Calculated properties

Si vacancy on the Lu-terminated (010) surface of CrB-type LuSi, unreconstructed surface, lowest-energy termination / r²SCAN (remark: not checked against measurements; uses lower magnetic states in which it wasn't relaxed; this ideal face wouldn't be stable in equilibrium) / harmonic TST attempt frequency for the [001] hop: 190 THz / imaginary frequency of the transition state for diffusion along [001] (absolute value): 3.1 THz
Si adatom on Fe2P-structured Pd2Si(10-11) with Pd termination, unreconstructed surface, lowest-energy termination / r²SCAN (remark: not checked against measurements; the vibrations may not be converged with the k-points; the crystal distorts easily, so it may depend on the cell; may be far off, as the crystal is nearly unstable; the path runs obliquely to this direction) / harmonic TST attempt frequency for the [010] hop: 5.6 THz
cubic Al3Li intermetallic (No. 221), aluminum interstitial (Al_{i}) / r²SCAN (remark: not checked against measurements; its lowest form is Al on Li's site plus Li interstitial; an unusually small prefactor, for which the harmonic approximation is untested) / Vineyard prefactor: 0.086 THz
Si adatom on CrB-structured YSi(010) with Y termination, unreconstructed surface, lowest-energy termination / r²SCAN (remark: not checked against measurements; this ideal face wouldn't be stable in equilibrium) / Vineyard hopping prefactor ν across [001]: 61 THz / magnitude of the imaginary frequency at the saddle point, across [001]: 4.6 THz
Si vacancy on Pt-terminated I4/mmm Pt2Si(101), unreconstructed surface, lowest-energy termination / r²SCAN (remark: not checked against measurements; a lower path may exist; this ideal face wouldn't be stable in equilibrium) / harmonic TST attempt frequency for the [010] hop: 55 THz / imaginary frequency of the transition state for diffusion along [010] (absolute value): 3.5 THz
the Si adatom on Si/Ti-terminated FeB-type TiSi(010), ideal cut / r²SCAN (remark: not checked against measurements; this ideal face wouldn't be stable in equilibrium) / Vineyard hopping prefactor ν across [001]: 19 THz / magnitude of the imaginary frequency at the saddle point, across [001]: 1.8 THz
silicon vacancy at the silicon/titanium-terminated (001) face of TiSi2 in the C49 structure, ideal bulk termination / r²SCAN (remark: not checked against measurements; this ideal face wouldn't be stable in equilibrium) / Vineyard hopping prefactor ν across [100]: 39 THz / magnitude of the imaginary frequency at the saddle point, across [100]: 3.7 THz
Mo vacancy on Mo/Si-terminated A15 Mo3Si(100), unreconstructed surface, lowest-energy termination / r²SCAN (remark: not checked against measurements) / Vineyard attempt frequency (along the slower of two perpendicular surface axes): 20 THz / magnitude of the saddle's imaginary frequency (along the slower of two perpendicular surface axes): 3.0 THz